Simulation summary

Crystal & Symmetry & Case & Functional & Remark & Result \\
\hline
Zr$_{2}$HfS$_{2}$Se$_{2}$Te$_{2}$ & Cm, monoclinic & - & optB88-vdW & - & density of electronic states g(E) within roughly 0.2 eV on either side of the Fermi level 0.152 states/eV per atom \\
NiMn$_{2}$Co & P4/mmm, tetragonal & - & GGA-PBEsol & not the ground state & density of electronic states g(E) within roughly 0.2 eV on either side of the Fermi level 1.374 states/eV per atom; average band velocity magnitude at E$_{F}$ 2.554 10⁵ m/s; spin polarization near E$_{F}$ 44.21 %; isotropic shear modulus μ (Hill approximation) 153.3 GPa; Hill-averaged Young's modulus 408.0 GPa; second-order elastic constant C$_{11}$ 619.4 GPa \\
TaV5C3 & R3 & on the lattice of TaNb5C3 & GGA-PBEsol & - & density of electronic states g(E) within roughly 0.2 eV on either side of the Fermi level 1.012 states/eV per atom \\
CuScSe2 & P4/mmm & - & MS1 & - & density of electronic states g(E) within roughly 0.2 eV on either side of the Fermi level 0.335 states/eV per atom; average band velocity magnitude at E$_{F}$ 4.630 10⁵ m/s \\
Mo3Cr & Immm & +2% biaxial strain in the (001) plane & rMS-RPBEl & - & density of electronic states g(E) within roughly 0.2 eV on either side of the Fermi level 0.657 states/eV per atom; average band velocity magnitude at E$_{F}$ 6.112 10⁵ m/s \\
Cr3Si & Pm-3n & -2% biaxial strain in the (111) plane & HSE & - & density of electronic states g(E) within roughly 0.2 eV on either side of the Fermi level 0.488 states/eV per atom; elastic strain energy 15.48 meV/atom; mean in-plane stress σ$_{∥}$ (positive = tensile) -11.67 GPa \\
AlGaNbTi & Pmmm, orthorhombic & (100) plane strained biaxially by -1% & r2SCAN+SOC & - & density of electronic states g(E) within roughly 0.2 eV on either side of the Fermi level 0.505 states/eV per atom; average band velocity magnitude at E$_{F}$ 5.205 10⁵ m/s; elastic strain energy 1.171 meV/atom; mean in-plane stress σ$_{∥}$ (positive = tensile) -1.465 GPa \\
PdNb$_{5}$ & Cmmm, orthorhombic & (010) plane strained biaxially by +1% & r2SCAN+D3(BJ) & - & density of electronic states g(E) within roughly 0.2 eV on either side of the Fermi level 0.813 states/eV per atom; elastic strain energy 2.765 meV/atom; mean in-plane stress σ$_{∥}$ (positive = tensile) 2.610 GPa \\
NiTaB & Cmcm, orthorhombic & - & GGA-PBEsol & - & density of electronic states g(E) within roughly 0.2 eV on either side of the Fermi level 0.347 states/eV per atom; intraband plasma frequency ω$_{p}$ (isotropic average) 3.624 eV; mean ρ$_{0}$ × λ over crystal directions 15.96 10⁻¹⁶ Ω m² \\
MgZr2Rh & P4mm & - & HSE & - & density of electronic states g(E) within roughly 0.2 eV on either side of the Fermi level 0.378 states/eV per atom; average band velocity magnitude at E$_{F}$ 4.918 10⁵ m/s \\
YB$_{2}$ & I4/mmm, tetragonal & in the unit cell of YC$_{2}$ & HSE & - & density of electronic states g(E) within roughly 0.2 eV on either side of the Fermi level 0.383 states/eV per atom; average band velocity magnitude at E$_{F}$ 7.028 10⁵ m/s \\
CuZrHf$_{2}$N & P4/mmm, tetragonal & in the unit cell of Hf$_{2}$ZrAgN & HISS & - & density of electronic states g(E) within roughly 0.2 eV on either side of the Fermi level 0.319 states/eV per atom \\
Ag2In & Cm & - & r2SCAN+D4 & - & density of electronic states g(E) within roughly 0.2 eV on either side of the Fermi level 0.290 states/eV per atom \\
2H-NbS$_{2}$ & - & applied [1$\bar{1}$00]–[0001] shear of +6.75% & LAK & - & density of electronic states g(E) within roughly 0.2 eV on either side of the Fermi level 0.895 states/eV per atom \\
MoNbTa$_{4}$C$_{3}$ & P3m1, trigonal & - & r2SCAN+SOC & doubtful: the k-mesh, or the interpolation on it, may be too coarse & density of electronic states g(E) within roughly 0.2 eV on either side of the Fermi level 0.302 states/eV per atom \\
AlNi$_{2}$Lu$_{2}$ & Immm, orthorhombic & - & HSE & - & density of electronic states g(E) within roughly 0.2 eV on either side of the Fermi level 0.430 states/eV per atom \\
MoWNb$_{2}$ & Pmmm, orthorhombic & - & WC & - & density of electronic states g(E) within roughly 0.2 eV on either side of the Fermi level 0.646 states/eV per atom; average band velocity magnitude at E$_{F}$ 7.059 10⁵ m/s \\
AlZn$_{2}$Y$_{4}$Cd & R$\bar{3}$m, rhombohedral & - & GGA-PBEsol & - & density of electronic states g(E) within roughly 0.2 eV on either side of the Fermi level 0.910 states/eV per atom; isotropic shear modulus μ (Hill approximation) 35.91 GPa; Hill-averaged Young's modulus 91.18 GPa; second-order elastic constant C$_{11}$ 125.1 GPa; second-order elastic constant C$_{12}$ 41.49 GPa; second-order elastic constant C$_{13}$ 30.39 GPa \\
Mo$_{2}$NbSe$_{2}$Te$_{4}$ & P3m1, trigonal & at 3 GPa & HSE & - & density of electronic states g(E) within roughly 0.2 eV on either side of the Fermi level 0.328 states/eV per atom \\
Ru$_{2}$LaSi$_{2}$B & P4/mmm, tetragonal & in the unit cell of LaRu$_{2}$Al$_{2}$B & optB88-vdW & - & density of electronic states g(E) within roughly 0.2 eV on either side of the Fermi level 0.488 states/eV per atom \\
ScZrIr2 & Fm-3m & - & AM05 & - & density of electronic states g(E) within roughly 0.2 eV on either side of the Fermi level 0.774 states/eV per atom; average band velocity magnitude at E$_{F}$ 4.862 10⁵ m/s \\
Cu$_{2}$YMg & P6$_{3}$/mmc, hexagonal & - & AM05+SOC & - & density of electronic states g(E) within roughly 0.2 eV on either side of the Fermi level 0.761 states/eV per atom \\
Ni2PdS4 & Cmmm & at 12 GPa & LDA & - & density of electronic states g(E) within roughly 0.2 eV on either side of the Fermi level 0.583 states/eV per atom \\
Mo$_{4}$WNb & P3m1, trigonal & - & r2SCAN+SOC & - & density of electronic states g(E) within roughly 0.2 eV on either side of the Fermi level 0.452 states/eV per atom \\
Sc2HfTe4 & Cmmm & - & SG4 & - & density of electronic states g(E) within roughly 0.2 eV on either side of the Fermi level 0.551 states/eV per atom \\
TaZrSi$_{2}$ & P2$_{1}$/m, monoclinic & - & LDA & - & density of electronic states g(E) within roughly 0.2 eV on either side of the Fermi level 0.453 states/eV per atom \\
CuSrO$_{2}$ & Cmcm, orthorhombic & (010)-plane biaxial strain: -3%, cell clamped out of plane & GGA-PBEsol & doubtful: a missing or small moment may come from starting with too little spin, or none & density of electronic states g(E) within roughly 0.2 eV on either side of the Fermi level 0.169 states/eV per atom \\
AgZnAu$_{4}$Cd$_{2}$Ba$_{2}$ & C222, orthorhombic & - & HISS & doubtful & density of electronic states g(E) within roughly 0.2 eV on either side of the Fermi level 0.337 states/eV per atom \\
L12 Ni$_{3}$Pt & Pm$\bar{3}$m, cubic & (110)-plane biaxial strain: +2%, cell clamped out of plane & HSE & doubtful: the cells may be in different spin or electronic states, so their differences needn't come from the stated change & density of electronic states g(E) within roughly 0.2 eV on either side of the Fermi level 0.358 states/eV per atom; spin polarization near E$_{F}$ -62.67 %; largest on-site spin moment 1.228 Bohr magnetons; elastic strain energy -50.27 meV/atom; mean in-plane stress σ$_{∥}$ (positive = tensile) 7.823 GPa \\
CmCo2 & Fd-3m & - & optB86b-vdW & not the ground state; doubtful: the run may have ended in a false, metastable or unconverged electronic or spin state & density of electronic states g(E) within roughly 0.2 eV on either side of the Fermi level 5.166 states/eV per atom; largest on-site spin moment 0.000 Bohr magnetons \\
PbMnAg$_{2}$Te$_{4}$ & I$\bar{4}$2m, tetragonal & - & HSE & - & density of electronic states g(E) within roughly 0.2 eV on either side of the Fermi level 0.061 states/eV per atom; spin polarization near E$_{F}$ 21.80 %; largest on-site spin moment 4.633 Bohr magnetons \\
AlNiMn & P4/nmm, tetragonal & - & rMS-RPBEl & - & density of electronic states g(E) within roughly 0.2 eV on either side of the Fermi level 0.877 states/eV per atom \\